First-principles data

Compound & Symmetry & Functional & Real part of the dielectric function at 633 nm & Imaginary relative permittivity (2nk) at 633 nm \\
\hline
Y$_2$Cu$_2$B$_2$CN & P4mm & r²SCAN & -8.2 & 12 \\
TiRhPdZn & F-43m & r²SCAN & 4.1 & 19 \\
intermetallic HfPd$_4$Zn$_2$Ga & P4/mmm & r²SCAN & 0.12 & 11 \\
dichromium carbide & P-31m & r²SCAN & 5.7 & 30 \\
intermetallic LuAu$_4$ & I4/m & r²SCAN & -5.7 & 25 \\
L10 MgIn & - & r²SCAN & -29 & 35 \\
intermetallic HfCu$_8$Au$_3$ & R3m & r²SCAN & -4.6 & 19 \\
lanthanum oxide La$_2$O & P4/mmm & r²SCAN & -13 & 12 \\
Co4AlS8 & F-43m & r²SCAN & 12 & 15 \\
Sr2Ag9Zn6 & P6/mmm & r²SCAN & -13 & 10 \\
intermetallic V$_8$Fe & I4/mmm & r²SCAN & -0.56 & 26 \\
intermetallic Zr$_2$AuIn & P4/mmm & r²SCAN & -0.76 & 13 \\
magnesium platinum aluminum silicide Mg$_3$PtAl$_3$Si$_2$ & P-62m & r²SCAN & 13 & 34 \\
yttrium iridium silicide Y$_2$Ir$_3$Si$_4$ & Cmce & r²SCAN & 0.58 & 13 \\
CaMg8Ag4 & I4/mmm & r²SCAN & -16 & 8.6 \\
YNiB4 & Pbam & r²SCAN & 3.2 & 12 \\